orthorhombic molybdenum(VI) fluoride was studied in r2SCAN+rVV10//rev-vdW-DF2 (remark: not checked against measurements; has imaginary modes), where its harmonic free energy of formation at 200 °C (from solid Mo and F2 gas at 1 bar) equals -2.386 eV/atom, its harmonic free energy of formation at 300 °C (from solid Mo and F2 gas at 1 bar) equals -2.325 eV/atom and its harmonic free energy of formation at 400 °C (from solid Mo and F2 gas at 1 bar) equals -2.264 eV/atom.
One B atom captured by the W monovacancy in tetragonal tungsten silicide in I4/mmm (B coordinated by 4 Si and 3 W, vacancy formation energy included, B referenced to α-rhombohedral boron and removed W to elemental W) was studied in PBEsol on rescaled r2SCAN geometries (remark: not checked against measurements; vacancy energies converge slowly with the cell's size in this crystal), where its solution energy (without zero-point energy) equals 5.10 eV.
the gas-phase reaction Ni(PMe3)4 → Ni(PMe3)3 + PMe3 was studied in ωB97M(2)//PBE0-D3(BJ) (remark: this method missed its lab check), where its bond dissociation enthalpy at 298 K equals 183.4 kJ/mol.
Within ωB97M-V/SMD//B3LYP-D4, the second transition state in the aqueous cleavage of the Ti-O bond of Ti(OH)3-OSi(OH)3 (a cluster model of a silicate of Ti) by HF2⁻ (3 further explicit waters, etchant at 1 mol/L, a path on which the metal first binds the new group; at this point: Ti-F forms) is found to have a Ti-O Wiberg bond order (bond to the leaving group) of 0.81, an intrinsic atomic orbital charge on the central Ti of 1.53 e, an intrinsic atomic orbital charge on the leaving O of -0.93 e and a Ti-F Wiberg bond order (forming bond) of 0.09.
gaseous AsHCl2 was studied in PBE0-D3(BJ), where its dipole moment equals 1.92 D, its HOMO energy equals -8.11 eV, its calculated HOMO-LUMO gap equals 6.33 eV, its zero-point energy equals 27.8 kJ/mol, its standard entropy at 298 K equals 304 J/(mol K) and its harmonic wavenumber of the strongest infrared band equals 397 cm-1.
a single Mo adatom at a close-packed step, with Ag in every second site of its edge, of Mo(110) was studied in transition-state theory on PBEsol with r2SCAN+rVV10's prefactor (remark: the same calculation in r2SCAN+rVV10 missed its lab check on barriers; the adatom is metastable, as it's lower once it enters or rearranges the surface; the added element's arrangement is assumed; the prefactor is assumed, and may be tenfold off), where its rate per path of descending the step by exchange (25 °C) equals 200000 s⁻¹, its rate per path of descending the step by exchange (100 °C) equals 5.2e+06 s⁻¹, its rate per path of descending the step by exchange (250 °C) equals 2e+08 s⁻¹ and its rate per path of descending the step by exchange (400 °C) equals 1.6e+09 s⁻¹.
wurtzite GaN alloyed with Y at 41.7% of the cation sites (fully relaxed, single Ga28Y20N48 SQS, single domain) was studied in r2SCAN (remark: the same calculation in r2SCAN+rVV10 missed its lab check), where its piezoelectric constant d33 equals 23.2 pm/V, its piezoelectric constant d31 equals -10.0 pm/V, its piezoelectric constant d15 equals -5.9 pm/V and its piezoelectric constant d33,f of a clamped film (along c) equals 10.78 pm/V.
the tetragonal polymorph of Hf0.5Zr0.5O2 (P42/nmc) with titanium replacing 6.25% of the host cations (Hf15Zr15Ti2O64 SQS supercell, one configuration, matched to the polar phase's (001) plane at -1% biaxial strain, own lowest-energy orientation) was studied in r2SCAN+rVV10, where its density equals 8.173 g/cm³ and its effective polar phonon frequency equals 209 cm-1.
AlN (wurtzite), Mg content 16.7% and Ta content 8.33% of cation sites ((0001)-oriented film at +1% epitaxial strain, biaxial, one Al36Mg8Ta4N48 special quasirandom structure, uniform switching through the hexagonal layered (h-BN-type) phase) was studied in r2SCAN+rVV10, where its mean travel of the anions relative to the cations equals 1.114 Å and its effective charge of an anion over its travel equals -3.04 e.
Ta–O bond scission in TaO(OH)2-OTaO(OH)2, a molecular model of Ta2O5, via acidic hydrolysis with H3O⁺ in water (6 additional explicit water molecules, 1 M etchant, hydrolysis) was studied in ωB97M-V/C-PCM//B3LYP-D4 (remark: this method missed its lab check; includes the metal's uptake of water; the metal may hold too few waters; forms with a further bridge, which can be much lower, were left out), where its Gibbs energy of the reactant complex relative to the separated reactants (25 °C) equals -160.5 kJ/mol, its Gibbs energy of the transition state relative to the separated reactants (Ta-O breaks, 25 °C) equals -29.6 kJ/mol and its Gibbs energy of the product complex relative to the separated reactants (25 °C) equals -86.7 kJ/mol.
A C atom (bonded to 2 H and 2 C; C-C 1.48 to 1.52 Å) of intact adsorbed butanal on amorphous Al2O3 with 7.2 OH per nm² (coverage 0.90 per nm²) was studied in r2SCAN on r2SCAN+rVV10 geometries (remark: one small patch, and a learned potential made the glass; the surface is metastable, as it has a lower form; less sure, as electrons probably drifted into a level that the hole pulls down), where its Bader charge of C (with the core hole, counting its charge) equals -1.11 e and its adsorbate's gain of Bader electrons with the core hole (which overstates the charge transfer) equals 0.14.
Within transition-state theory on optB88-vdW//r2SCAN+rVV10, Mo(CO)6 adsorbed on a full inhibitor layer of acetylacetone (enol) (bound by Hacac → C5H7O2* + ½ H2; 2.7 per nm²), less one molecule per cell, on clean (110) facet of W (cell footprint 1.48 nm², gas pressure set to 10 Pa) (remark: not checked against measurements; the adsorbed molecule has taken so much charge that it has all but reacted; with estimated vibrations) is found to have a log10 of the equilibrium fractional coverage by the intact molecule, ignoring reactions (250 °C) of 0.0.
Within LAK, orthorhombic Y3AlC3 in Pmma (r²SCAN meta-GGA geometry, axes labelled c, a, b from longest to shortest) (remark: without dispersion, so weakly bound layers or chains may lie too far apart) is found to have a ballistic conductance per area (across the (111) plane) of 0.341 ×10¹⁵ S/m².
The reaction [C4H9O3P]H* + HfCl4 → [C4H9O3P]HfCl3* + HCl at a full inhibitor layer of butylphosphonic acid (bound by BuPO3H2 + H* → PC4H10O3* + H2; 5.1 per nm²), less one molecule per cell, on dimerized Si(100)-(2×1) surface saturated with one H atom per dimer atom (cell footprint 1.18 nm², gas pressure set to 10 Pa) was studied in transition-state theory on HSE06-D3(BJ)//r2SCAN+rVV10 (remark: not checked against measurements; from a constrained structure, not a true saddle; the products lie above the transition state; with estimated vibrations), where its Arrhenius activation energy of the reaction from the adsorbed state (250 °C) equals 1.22 eV, its log10 of the rate constant of the reaction from the adsorbed state in s⁻¹ (250 °C) equals 1.4 and its log10 of the reaction probability per collision (250 °C) equals -6.0.
Within PBE0-D3(BJ)//ωB97X-D3(BJ), the gas-phase dissociative ionization e⁻ + tBuCHO → tBu + HCO⁺ + 2 e⁻ (parent molecule: 2,2-dimethylpropanal) is found to have a thermochemical threshold energy at 0 K of 11.66 eV.
Within transition-state theory on r2SCAN+rVV10, HfCl4 adsorbed on a full inhibitor layer of ethanethiol (bound by EtSH → C2H5S* + ½ H2; 6.1 per nm²), less one molecule per cell, on bare Cu(111) (1.48 nm² cell) (remark: not checked against measurements; the inhibitors move aside, over an unknown barrier; with estimated vibrations) is found to have a Arrhenius activation energy of molecular desorption (250 °C) of 1.14 eV, a log10 of the prefactor of molecular desorption in s⁻¹ (250 °C) of 16.8, a log10 of the rate constant of molecular desorption in s⁻¹ (150 °C) of 3.3, a log10 of the rate constant of molecular desorption in s⁻¹ (250 °C) of 5.9 and a log10 of the rate constant of molecular desorption in s⁻¹ (350 °C) of 7.6.
Within r2SCAN+rVV10, the removal of one surface atom as ZrCl4(g) on initially bare m-ZrO2(-111) after adsorption of 6.8 HCl/nm² (1.33 nm² surface cell) (remark: not checked against measurements; a rebuilt layer, which a real surface needn't reach; an upper bound) is found to have a removal energy (at the easiest site found, with any ligands taken from the surface) of 5.18 eV.
Within r2SCAN-D4//ωB97X-D3(BJ), gaseous Ge(SH) (name: (sulfanyl)germanium) (remark: not checked against measurements) is found to have a vertical ionization energy of 7.53 eV, an adiabatic ionization energy of 7.48 eV, a vertical electron affinity of 0.90 eV, an adiabatic electron affinity of 1.06 eV and an anion vertical detachment energy of 1.19 eV.
The initial uptake of triethylaluminium after the inhibitor (dimethylamino)trimethylsilane (100 Pa; a layer with a one-molecule gap in each cell wherever it stays) on bare Ru(0001) surface relative to amorphous SiO2 with 4.1 OH nm⁻² (p_precursor = 10 Pa) was studied in transition-state theory on r2SCAN+rVV10 (no better than guessing on published processes) (remark: this method missed its lab check on sticking probabilities; first steps on ideal surfaces, not a film's selectivity; one patch of a glass that a learned potential made; the slab has a lower form; this approach missed its lab check on selectivity; uptake on Ru(0001) may be too high; uptake on SiO2 may be too high), where its log10 of the uptake rate on Ru(0001) over that on SiO2 (150 °C) equals 1.7 and its log10 of the uptake rate on Ru(0001) over that on SiO2 (250 °C) equals 2.6.
Within r2SCAN+rVV10, one Ti atom on free-standing pristine monolayer 1H-MoS2, at 2% biaxial tension (where it lands, in a periodic sheet of 81 atoms) is found to have a highest filled level relative to the vacuum (on the atom's side) of -4.25 eV and a lowest empty level relative to the vacuum (on the atom's side) of -4.13 eV.
Within RPBE + Boltzmann transport, rhombohedral Mg2Ni3P in R-3m (remark: the same calculation in r2SCAN missed its lab check) is found to have a phonon-limited resistivity at 295 K (along a) of 29.6 μΩ cm, a phonon-limited resistivity at 295 K (along c) of 11.0 μΩ cm and a phonon-limited resistivity at 295 K (averaged over directions) of 18.9 μΩ cm.
Within HSE06, isolated O adatom on an unsupported 1T-HfS2 monolayer is found to have a most stable charge with Fermi level in mid gap of 0.00 e, a highest stable charge of 2 e and a lowest stable charge of 0.00 e.
one HCl molecule on free-standing monolayer h-BN with a triangular nine-atom hole (six B and three N) whose 9 rim atoms each carry one H was studied in r2SCAN+rVV10 (remark: r2SCAN+rVV10 missed its lab check on the few such cases measured; the molecule can also react with the sheet), where its adsorption energy (in its physisorption well, negative if bound) equals -0.470 eV.
The reaction C4H10N* + H2O → BuNH2 + OH* at a full inhibitor layer of butylamine (bound by BuNH2 → C4H10N* + ½ H2; 2.5 per nm²) on clean (0001) facet of Ru (1.57 nm² supercell) was studied in r2SCAN+rVV10 (remark: this method missed its lab check on layers' densities and losses), where its reaction energy (from the separated reactants to the adsorbed products) equals -0.99 eV, its reaction energy (from the separated reactants to the separated products) equals 0.35 eV and its desorption energy of the gaseous product equals 1.34 eV.